Simulation summary

* MgMnW2O8 (P-1, triclinic), 2 + 2 superlattice: r2SCAN+rVV10 (remark: not the ground state) mean electron effective mass 2.07 m_e
* Hf2As (I4/mmm, tetragonal): MS1 computed band gap 0.00 eV
* A15 Ta3Ge: r²SCAN density of states within about 0.4 eV of the Fermi level 0.900 states/eV per atom
* TaAgCu2 (I4/mmm): SevenNet-0 (machine-learned potential) bulk modulus 171 GPa
* WV2Re2Al (Pm, monoclinic), 2 + 2 superlattice: HISS+SOC volume 14.6 Å³/atom
* Hf2CoNi (Amm2): GGA-PBEsol formation energy -0.49 eV/atom
* MgP2 (I4_122, tetragonal): HSE computed band gap 2.04 eV
* InAl2NAsP (Pm), 1 + 1 superlattice: revTPSS formation energy -0.34 eV/atom
* MgZr2In (P4/mmm): GGA-PBEsol volume 21.1 Å³/atom
* GdLuCu2Si2 (P-3m1, trigonal), 1 + 1 superlattice: GGA-PBEsol formation energy -0.69 eV/atom
* ZrScAl (P3m1, trigonal), 4 + 4 superlattice: LDA density of states within about 0.4 eV of the Fermi level 1.060 states/eV per atom
* Pd3AuIn (C2/c, monoclinic): MACE-MPA-0 (machine-learned potential) formation energy -0.36 eV/atom